[DD-r²SCANH with spin-orbit coupling] low-temperature LiGaSi2O6 clinopyroxene: computed band-gap energy = 8.69 eV
[r2SCAN] ScMnCo2C (space group P4/mmm): ΔEf = -0.16 eV per atom
[PBE] CaIr4B4 (space group P42/n): modulus of rigidity = 68 GPa, Young modulus = 185 GPa
[r²SCAN+rVV10] AgVF4 (space group I41md): max. atomic moment = 1.48 μB, magnetic polarization J = 0.00 T, energy of the lowest non-ferromagnetic order relative to the ferromagnetic state = -8.5 meV per magnetic atom
[r2SCAN] ScCoAs (space group Pnma), NM calculation: ΔEf = -0.89 eV per atom
[PBEsol] ZnMn4S8 (space group F-43m): volume = 15.2 Å³/atom
[r2SCAN] CuPdO2 (space group Pmmm): modulus of rigidity = 29 GPa, Young modulus = 83 GPa
[HSE06] AcGaO3 (space group R-3c): volume = 12.2 Å³/atom
[PET-OMat] U2Si (space group C2/m), temperature: 1200: average linear CTE (300–1200 K, MD with a universal MLIP) = 5.9 ppm/°C
[r2SCAN] Rb2K2Au9 (space group R-3m): computed band-gap energy = 0.00 eV
[r2SCAN] NaBrF2 (space group I-42d): net magnetic moment μ = 0.00 Bohr magnetons per atom
[r2SCAN] Pd(BF4)F (space group P-1): ΔEf = -2.33 eV per atom
[PBE] Li5Ta4Ir9Al2 (space group R3m): ΔEf = -0.60 eV per atom
[r²SCAN+rVV10] RbK2As7 (space group P-1): net magnetic moment μ = 0.00 Bohr magnetons per atom
[r2SCAN] TaFeRuAl (space group F-43m): ΔEf = -0.53 eV per atom
[HSE06] Th3O4S2 (space group P4/nmm): computed band-gap energy = 2.25 eV